Relaxed structures from a DFT study of Si on Hf's site near the interface of HfO2/SiO2 on Si(001)

They can include metastable forms and reference structures, such as a clean host or a free molecule. Learned potentials proposed many of the starting structures, and made any amorphous part.

A periodic cell (H8Hf65O260Si245), relaxed in HSE06:
578
Lattice="10.8885 10.8885 0 -10.8885 10.8885 0 1.0762 -0.3654 37.9438" pbc="T T T"
O 2.878 13.624 0.143
O -2.55 8.133 0.221
O -8.03 13.618 0.152
O -2.572 19.009 0.169
Si -1.445 20.179 0.21
Si -1.402 9.28 0.27
Si -6.852 14.741 0.274
Si 4.04 14.762 0.282
Si 1.984 17.948 0.32
Si 1.612 1.718 0.428
Si 2.024 7.055 0.378
Si -6.781 9.377 0.405
Si 4.111 9.402 0.428
Si 1.606 12.642 0.414
Si -3.655 6.982 0.516
Si -3.699 17.884 0.496
Si -1.693 3.58 0.63
Si -3.345 12.72 0.567
Si 7.516 12.7 0.596
Si -1.685 14.493 0.624
Si 0.261 8.153 1.547
Si 0.238 19.063 1.502
Si -8.042 10.935 1.616
Si 2.833 10.959 1.615
Si -5.203 13.675 1.641
Si 3.042 5.462 1.717
Si -5.247 8.199 1.737
Si -2.395 10.922 1.704
Si 8.488 10.91 1.71
Si 5.677 13.691 1.66
Si 3.013 16.371 1.688
Si -2.554 5.393 1.817
Si 5.638 8.213 1.757
Si -2.577 16.299 1.792
Si 0.118 2.761 1.858
Si 0.116 13.667 1.86
Si -1.081 6.805 3.002
Si -9.362 9.538 2.979
Si 1.54 9.545 2.994
Si -3.847 9.583 3.033
Si 7.042 9.585 3.049
Si -6.6 12.27 2.965
Si 4.276 12.283 2.971
Si -1.097 17.709 2.973
Si 1.573 4.162 3.065
Si -6.551 6.809 3.105
Si 4.351 6.807 3.125
Si -3.958 15.008 3.143
Si 1.57 15.066 3.061
Si -1.095 1.293 3.188
Si -3.955 4.119 3.159
Si -1.096 12.192 3.185
Si -2.533 2.712 4.429
Si 0.228 5.493 4.439
Si -7.978 8.197 4.368
Si -2.477 8.176 4.36
Si 2.919 8.199 4.379
Si -5.248 10.923 4.374
Si 5.634 10.931 4.378
Si -7.947 13.629 4.367
Si -2.534 13.609 4.422
Si 2.934 13.643 4.37
Si 0.215 16.397 4.421
Si -2.475 19.064 4.363
Si -5.249 5.479 4.522
Si -10.623 10.838 4.487
Si 0.263 10.844 4.487
Si -5.236 16.361 4.529
Si -6.601 9.551 5.743
Si -1.149 4.096 5.762
Si 4.26 4.086 5.792
Si -3.83 6.846 5.787
Si 1.578 6.854 5.774
Si -1.146 9.506 5.785
Si 4.292 9.553 5.75
Si -9.274 12.264 5.774
Si -3.899 12.262 5.767
Si 1.611 12.271 5.775
Si 6.987 12.261 5.774
Si -1.152 14.994 5.754
Si 4.256 14.98 5.794
Si -3.823 17.731 5.793
Si 1.57 17.743 5.767
Si -1.145 20.393 5.788
Si 0.219 2.732 7.118
Si -2.495 5.456 7.147
Si 2.919 5.478 7.125
Si -5.226 8.199 7.122
Si 5.667 8.198 7.125
Si -7.931 10.911 7.148
Si -2.52 10.896 7.1
Si 2.955 10.915 7.147
Si 8.367 10.892 7.104
Si -5.244 13.624 7.129
Si 0.215 13.628 7.115
Si 5.64 13.626 7.13
Si 2.911 16.369 7.123
Si 0.211 8.166 7.154
Si -2.491 16.344 7.153
Si 0.211 19.053 7.156
Si -1.168 1.367 8.461
Si -3.886 4.09 8.484
Si 1.566 4.121 8.474
Si -6.592 6.817 8.475
Si -1.143 6.813 8.52
Si 4.301 6.817 8.479
Si -9.313 9.535 8.486
Si 1.575 9.538 8.486
Si -3.858 9.555 8.484
Si 7.031 9.552 8.49
Si -6.569 12.272 8.51
Si -1.168 12.261 8.461
Si 4.317 12.274 8.512
Si -3.884 14.978 8.486
Si 1.562 15.01 8.476
Si -1.141 17.701 8.526
Si 2.957 2.79 9.822
Si -5.241 5.452 9.846
Si -7.935 8.185 9.846
Si 2.955 8.188 9.845
Si 0.171 10.877 9.814
Si 11.059 10.872 9.815
Si -2.537 13.603 9.843
Si 8.35 13.601 9.839
Si 2.953 13.678 9.823
Si 0.213 5.447 9.867
Si 5.652 5.452 9.85
Si -2.52 8.184 9.86
Si 8.368 8.181 9.867
Si -5.19 10.917 9.856
Si 5.695 10.916 9.857
Si 0.212 16.334 9.874
Si 1.565 1.385 11.054
Si 1.563 12.274 11.061
Si -1.2 4.09 11.176
Si -3.899 6.823 11.2
Si 1.587 6.825 11.201
Si 6.99 6.821 11.21
Si -6.528 9.536 11.182
Si -1.181 9.544 11.247
Si 4.358 9.539 11.188
Si -1.201 14.979 11.186
Si 1.587 17.712 11.205
Si 4.318 4.111 11.257
Si 9.707 9.542 11.251
Si -3.86 12.252 11.273
Si 7.028 12.251 11.272
Si 4.315 14.999 11.255
Si 0.174 2.658 12.411
Si -7.917 10.978 12.38
Si 2.968 10.979 12.389
Si 0.174 13.547 12.422
Si -2.548 5.469 12.55
Si 2.965 5.522 12.592
Si -5.204 8.181 12.619
Si 0.22 8.177 12.56
Si 5.683 8.184 12.625
Si -5.212 13.622 12.644
Si 5.675 13.622 12.64
Si -2.55 16.356 12.566
Si 2.965 16.407 12.594
Si 0.218 19.063 12.564
Si -2.558 10.852 12.682
Si 8.33 10.852 12.682
Si 1.528 4.046 13.687
Si -9.216 9.607 13.716
Si 1.668 9.607 13.728
Si 1.529 14.937 13.697
Si -1.16 6.82 13.909
Si -6.612 12.206 13.912
Si -1.104 12.213 13.912
Si 4.277 12.21 13.916
Si 9.787 12.215 13.904
Si -1.159 17.71 13.924
Si -6.631 6.919 14.035
Si 4.251 6.925 14.041
Si -3.877 15.013 14.012
Si 7.016 15.016 13.997
Si -3.884 9.481 14.135
Si 7.006 9.482 14.142
Si 2.615 2.519 15.047
Si 0.041 5.182 15.045
Si 0.561 0.184 15.132
Si 0.559 11.073 15.146
Si 2.616 13.411 15.057
Si 0.039 16.068 15.058
Si -2.166 2.971 15.162
Si -7.608 8.776 15.191
Si 3.279 8.786 15.206
Si -5.792 10.404 15.211
Si 5.098 10.41 15.215
Si -2.169 13.854 15.177
Si -5.029 5.761 15.3
Si 5.852 5.766 15.306
Si -2.649 7.846 15.449
Si 8.239 7.847 15.466
O 1.56 1.393 15.581
O -1.052 4.086 15.642
O 1.56 12.283 15.581
O -1.055 14.971 15.652
O -3.827 6.766 15.752
O 7.058 6.767 15.754
H 0.824 5.807 16.132
H 0.818 16.688 16.152
O 3.034 3.337 16.386
O 3.026 14.216 16.406
O 0.319 10.256 16.549
O -2.722 13.082 16.506
O 8.157 13.091 16.488
O 0.309 21.125 16.523
H -5.515 10.83 16.613
H 5.376 10.837 16.616
O 5.129 5.394 16.717
O 2.502 8.676 16.677
O 5.142 16.256 16.705
O 2.49 19.537 16.653
O -1.975 8.105 16.932
O -1.991 18.983 16.959
Si 1.291 9.377 17.524
Si 1.283 20.246 17.496
Si 2.566 3.398 17.931
O -4.436 14.407 17.901
O 6.442 14.379 17.924
O -0.857 5.933 17.98
Si -3.038 13.598 18.006
Si 7.855 13.594 17.995
Si 2.566 14.282 17.954
O -0.866 16.815 18.01
O 1.052 4.006 18.056
Si 5.306 4.633 18.12
O 1.05 14.888 18.083
Si 5.309 15.512 18.12
Si -1.097 7.522 18.178
O 0.343 8.256 18.199
Si -1.101 18.406 18.2
O 0.34 19.137 18.194
O -1.684 3.496 18.462
O -8.267 12.802 18.54
O -1.684 14.375 18.485
O 3.811 4.207 18.614
Si -0.405 4.51 18.628
O -8.931 10.268 18.647
O 2.639 12.805 18.579
O 3.81 15.106 18.618
O 1.957 10.277 18.691
Si -0.407 15.391 18.655
O -3.422 12.38 18.97
O 7.517 12.356 18.95
O -4.941 5.548 19.283
O 5.939 5.546 19.298
Si -8.851 11.649 19.484
Si 2.042 11.661 19.532
O -1.863 7.768 19.611
O -1.843 18.669 19.646
O 0.537 1.236 19.896
O 0.532 12.153 19.899
O -4.252 10.085 20.006
O 6.661 10.07 19.976
O -0.193 4.728 20.201
O -0.197 15.616 20.229
Si -3.384 11.441 20.272
Si 7.53 11.426 20.257
O 9.113 11.117 20.505
O -1.793 11.157 20.495
Si -4.522 5.186 20.807
O -7.963 11.478 20.815
Si -4.518 16.064 20.817
O 2.904 11.496 20.88
Si -0.506 1.015 21.085
O -3.085 4.523 21.095
Si -0.517 11.927 21.079
O -3.08 15.41 21.107
Si -1.689 7.995 21.21
Hf -4.924 8.798 21.329
Hf 5.987 8.789 21.294
Si -1.696 18.884 21.25
O -5.631 15.044 21.443
O 5.241 15.068 21.434
O -4.518 6.664 21.49
O 6.364 6.651 21.508
O -0.531 8.957 21.605
O 7.04 12.111 21.625
O 3.231 5.765 21.66
O -3.865 12.118 21.651
O 3.201 16.661 21.69
O -0.554 19.837 21.702
Hf -1.189 4.452 21.817
O -6.782 8.224 21.751
Hf -1.189 15.359 21.85
O -0.856 2.406 21.908
O 4.141 8.231 21.879
O -0.864 13.311 21.927
O -1.565 6.575 22.049
O -3.035 8.553 22.031
O 7.832 8.553 22.048
O 2.826 3.147 22.141
O 1.547 7.712 22.149
O -1.589 17.461 22.079
Si 3.857 4.37 22.183
O 2.829 14.048 22.192
Si 3.855 15.277 22.201
O 1.533 18.608 22.206
O 0.168 0.277 22.367
Si 3.004 7.192 22.368
O 0.149 11.182 22.355
Si 3.009 18.11 22.364
O -5.506 10.254 22.617
O 5.408 10.258 22.571
Hf -7.784 11.933 22.714
Hf 3.124 11.947 22.796
O 0.377 4.789 23.148
Hf 0.696 9.251 23.125
O 0.377 15.707 23.184
Hf 0.701 20.134 23.195
Hf -3.307 6.662 23.301
O -8.276 9.984 23.303
O 2.592 9.969 23.287
Hf -3.325 17.524 23.344
Hf -4.334 11.74 23.54
Hf 6.561 11.739 23.518
O -6.068 12.771 23.596
O 4.886 12.842 23.585
O 1.587 1.816 23.731
O 3.809 4.588 23.839
O -4.418 5.033 23.777
O 1.576 12.724 23.752
O -4.442 15.891 23.828
O -2.037 4.875 23.933
O 3.821 15.515 23.854
Hf -0.452 1.518 23.993
O 3.336 7.205 24.038
O -5.007 7.649 24.008
O 5.858 7.605 24.039
Hf -0.462 12.445 23.98
O -2.499 12.877 24.026
O 8.403 12.856 23.999
O -2.052 15.769 23.968
O 3.37 18.159 24.043
Hf 4.441 9.193 24.119
Hf 1.825 3.823 24.186
Hf -6.464 9.249 24.22
Hf 1.834 14.734 24.214
Hf -0.463 6.048 24.7
O 0.575 7.843 24.655
O -0.239 10.614 24.741
Hf -0.467 16.95 24.744
O 0.583 18.739 24.729
O -2.146 7.46 24.759
O 10.671 10.613 24.823
O -2.173 18.348 24.789
O -4.658 10.162 24.918
O 6.219 10.152 24.886
Hf 5.054 16.828 24.949
Hf 5.01 5.911 24.982
Hf -3.421 14.505 25.029
Hf 7.5 14.506 24.972
O 3.706 11.245 25.071
O -7.178 11.148 25.212
O 0.098 3.029 25.288
O 0.116 13.958 25.29
O 1.365 5.487 25.436
O -4.353 12.578 25.53
O 6.574 12.561 25.53
O 1.36 16.388 25.504
Hf -6.4 13.047 25.728
Hf 4.547 13.1 25.741
O 2.679 3 25.906
O 2.715 13.909 25.932
O -5.345 14.894 25.944
O 5.613 14.91 25.86
Hf 2.142 7.321 26.003
O 3.7 8.773 26.012
O -7.135 8.753 26.126
Hf 2.197 18.203 26.065
O -4.164 6.27 26.283
O 6.661 6.287 26.305
O 3.731 6.028 26.511
O -2.287 9.785 26.507
O 3.786 16.86 26.479
O -1.085 6.006 26.581
O 8.621 9.769 26.564
O -1.155 16.882 26.6
Hf 6.837 10.667 26.739
Hf -2.575 7.588 26.754
Hf 8.275 7.597 26.801
Hf -0.364 10.413 26.785
Hf -4.068 10.63 26.779
O -2.888 3.74 26.872
O 1.291 9.125 26.87
Hf 10.562 10.353 26.905
Hf 3.026 10.473 26.899
O 1.456 11.658 26.901
O -2.936 14.668 26.926
O 1.478 0.739 26.96
O -0.976 12.321 27.027
O 1.321 19.979 26.968
Hf -7.869 10.423 27.071
O 9.955 12.288 27.14
Hf 0.926 2.68 27.185
Hf 0.939 13.592 27.189
O 4.701 11.762 27.347
O -6.233 11.856 27.416
O -4.34 8.792 27.554
O 6.474 8.858 27.56
Hf -4.36 4.913 27.84
Hf -4.417 15.849 27.888
O -0.902 7.961 27.982
O 1.888 6.883 28.054
O 2.168 17.88 28.116
O -0.918 18.829 28.055
O -0.512 3.919 28.194
O -3.657 12.039 28.177
O 7.254 12.037 28.187
O -0.539 14.732 28.166
O 2.23 3.769 28.324
O 4.939 14.51 28.315
Hf -2.054 13.348 28.358
Hf 8.856 13.403 28.366
O 2.191 14.707 28.385
Hf 3.344 5.475 28.494
O -2.838 6.174 28.512
O -6.008 14.622 28.514
Hf 3.427 16.323 28.483
O -2.968 17.151 28.53
Hf -0.908 5.877 28.712
Hf -1.026 16.624 28.696
O -5.607 6.375 28.825
O 5.152 6.442 28.848
O 2.791 9.705 28.865
O -0.271 10.333 28.87
Hf 0.837 8.528 28.971
O 10.695 10.255 29.015
O -8.208 9.709 29.098
Hf 0.788 19.195 29.14
Hf -5.311 12.817 29.193
Hf 5.568 12.763 29.187
O 0.877 1.897 29.418
Hf -5.054 8.295 29.391
Hf 5.718 8.367 29.375
O 0.89 12.797 29.417
O -3.594 14.385 29.402
O 7.285 14.381 29.398
O -5.458 10.472 29.541
O 5.369 10.526 29.666
O 0.339 17.389 29.815
O 3.686 12.438 29.884
O -7.156 12.414 29.951
O 0.149 6.976 30.109
Hf 2.337 2.988 30.207
O -1.647 12.761 30.251
O 9.23 12.758 30.274
Hf 2.319 13.9 30.285
O 2.827 5.124 30.373
O -3.446 8.216 30.389
O 7.305 8.274 30.414
O 3.259 15.836 30.387
Hf 3.568 10.402 30.529
Hf -7.153 10.387 30.583
Hf -0.012 11.382 30.576
Hf 10.8 11.412 30.617
O -1.402 15.601 30.74
O -1.323 4.622 30.773
O 4.4 8.533 30.916
O 0.939 9.384 30.874
O -6.284 8.547 30.962
O 5.831 13.396 31.227
O 0.417 19.713 31.161
O -5.01 13.355 31.251
Hf -2.932 14.185 31.383
Hf 7.914 14.163 31.379
O 1.847 0.684 31.608
O 1.921 11.797 31.633
O 1.077 3.663 31.715
O 1.125 15.077 31.655
Si -0.315 15.776 31.937
O 3.525 3.405 32.033
Si -0.291 4.487 31.996
Si -3.141 8.444 31.956
Si 7.55 8.529 31.976
O -3.758 4.959 32.092
Hf 0.302 7.882 32.141
O -3.843 15.852 32.081
O 2.683 18.001 32.127
O -1.682 7.899 32.238
O 3.459 14.121 32.165
O 2.401 7.216 32.255
O 9.009 8.024 32.311
O -3.41 9.996 32.312
O -0.985 10.989 32.281
O 9.768 11.005 32.296
O 7.289 10.065 32.353
Si -0.261 18.895 32.394
Hf 2.533 5.195 32.473
Si 4.845 13.394 32.526
Si -6.074 13.461 32.483
Hf 2.865 16.096 32.461
O -0.024 17.257 32.519
O 0.366 5.823 32.604
O -2.983 12.661 32.635
O -7.671 9.795 32.716
O 3.111 9.828 32.706
O 7.768 12.676 32.671
O -4.317 7.599 32.797
O 6.414 7.636 32.801
O -6.708 11.981 32.789
O 4.694 5.952 32.938
Si -2.45 11.174 32.921
O 4.289 11.898 32.868
Hf -6.758 7.965 32.977
Hf 4.039 7.986 32.967
Si 8.315 11.199 32.951
Si -8.204 11.292 32.988
Si 2.723 11.368 33.008
O -1.086 3.598 33.126
Si -4.399 5.956 33.146
Si 6.336 5.955 33.099
O -0.999 14.752 33.077
O 4.848 16.793 33.085
O 5.444 14.136 33.847
O -5.48 14.152 33.831
O 0.118 19.58 33.828
O 0.345 8.714 33.946
O 1.91 0.736 34.326
O 1.928 11.717 34.329
O 2.293 16.157 34.348
O 2.438 5.214 34.435
O -3.595 5.821 34.541
O 7.139 5.844 34.513
O -2.599 10.988 34.539
O 8.21 10.984 34.569
Si -0.861 14.435 34.709
Si -0.87 3.427 34.775
O 3.439 7.624 34.828
O 3.376 18.528 34.802
O 0.644 2.845 35.115
O 0.638 13.835 35.097
O -2.048 13.446 35.154
O -1.727 18.375 35.244
O 3.502 2.467 35.333
O -1.573 7.461 35.279
O 8.809 13.402 35.297
O 3.488 13.463 35.342
Si -0.238 19.041 35.324
O -1.178 4.9 35.351
Si -0.088 8.153 35.382
Si -5.769 13.658 35.37
Si 5.114 13.693 35.395
O -1.288 15.845 35.376
Si 2.367 17.391 35.385
Si 1.969 1.904 35.462
Si -2.321 6.052 35.524
Si 2.47 6.462 35.456
Si -3.015 12.193 35.528
O -4.636 12.481 35.514
Si 1.955 12.892 35.455
Si -2.472 16.96 35.502
Si 7.81 12.154 35.603
O 6.2 12.48 35.587
O 0.874 17.947 35.681
O 0.979 7.008 35.77
O -0.16 20.144 36.542
O -0.057 9.235 36.622
O -5.469 14.676 36.609
O 5.433 14.721 36.622
O 1.887 1.214 36.923
O 2.904 5.896 36.916
O 1.871 12.189 36.912
O 2.788 16.82 36.854
O -2.977 5.992 37.004
O -2.652 11.766 37.03
O -3.104 16.922 36.995
H -5.056 9.596 37.144
O 8.166 11.682 37.093
H -0.136 3.631 37.243
H 5.838 9.603 37.16
H -0.128 14.535 37.234
O -6.783 7.881 37.86
O 4.107 7.902 37.903
